{"formula": "a-In–Ga–Zn–O with cation ratio In:Ga:Zn = 4:2:3", "case": "O atom (bonded to 1 In, 1 Ga and 2 Zn; 3.21 Å from the defect) at an O vacancy holding one H (charge -1; as H on metal; the missing O was bonded to 2 In and 2 Ga; nearest metals In at 1.5 Å, Zn at 1.7 Å, In at 2.3 Å, Ga at 2.8 Å and Ga at 3.7 Å)", "xc": "DFT (r2SCAN)", "remark": "such values missed their lab check; a learned potential made the glass; metals trap two of the electrons, and in HSE06 such forms are almost never as stable as charge +1", "¹⁷O quadrupole coupling constant (C_Q) [MHz]": 3.44, "ηQ": 0.46}
{"formula": "amorphous InGaZnO4 with a low mass density of 5.53 g cm⁻³", "case": "O atom (bonded to 1 In, 2 Ga and 1 Zn; 3.73 Å from the defect) at an O vacancy (charge 0; the missing O was bonded to 1 In and 2 Ga; nearest metals Ga at 1.6 Å, In at 1.7 Å, Ga at 2.5 Å, Zn at 3.0 Å and Ga at 3.5 Å)", "xc": "LAK on r2SCAN geometries", "remark": "such values missed their lab check; a learned potential made the glass", "¹⁷O quadrupole coupling constant (C_Q) [MHz]": 1.87}
{"formula": "a-In–Ga–Zn–O with cation ratio In:Ga:Zn = 2:1:1", "case": "O atom (neighbours In at 2.08 Å (which has 5 O), In at 2.13 Å (6 O), In at 2.16 Å (5 O); 2.86 Å from the defect) at an O vacancy (charge 0; the missing O was bonded to 2 In and 2 Zn; nearest metals Zn at 1.6 Å, Zn at 1.9 Å, In at 2.1 Å, In at 2.5 Å and Ga at 3.4 Å)", "xc": "LAK on r2SCAN geometries", "remark": "such values missed their lab check; a learned potential made the glass", "¹⁷O quadrupole coupling constant (C_Q) [MHz]": 4.03, "ηQ": 0.69}
{"formula": "a-In–Ga–Zn–O with cation ratio In:Ga:Zn = 1:1:4", "case": "O atom (bonded to 2 In, 1 Ga and 1 Zn; 2.98 Å from the defect) at an O vacancy holding one H (charge +1; as H on metal; the missing O was bonded to 1 In and 3 Zn; nearest metals Zn at 1.9 Å, Zn at 1.9 Å, Zn at 1.9 Å, In at 2.4 Å and Zn at 3.4 Å)", "xc": "LAK on r2SCAN geometries", "remark": "such values missed their lab check; a learned potential made the glass", "¹⁷O quadrupole coupling constant (C_Q) [MHz]": 2.01}
{"formula": "amorphous Ga2O3 (a-Ga2O3)", "case": "O atom (bonded to 3 Ga; 3.96 Å from the defect) at interstitial H (charge +1; as a hydroxyl; nearest metals Ga at 2.5 Å, Ga at 2.7 Å, Ga at 2.8 Å, Ga at 2.8 Å and Ga at 2.8 Å)", "xc": "LAK on r2SCAN geometries", "remark": "such values missed their lab check; a learned potential made the glass", "¹⁷O quadrupole coupling constant (C_Q) [MHz]": 4.90}
{"formula": "amorphous Ga-Zn oxide (Ga:Zn = 1:2)", "case": "O atom (bonded to 1 Ga and 2 Zn; 2.87 Å from the defect) at interstitial H (charge +1; as a hydroxyl; nearest metals Ga at 2.4 Å, Zn at 2.5 Å, Zn at 2.6 Å, Ga at 2.8 Å and Zn at 3.1 Å)", "xc": "HSE06 on r2SCAN geometries", "remark": "such values missed their lab check; a learned potential made the glass; the sign means little, as η is near 1", "¹⁷O quadrupole coupling constant (C_Q) [MHz]": -3.02}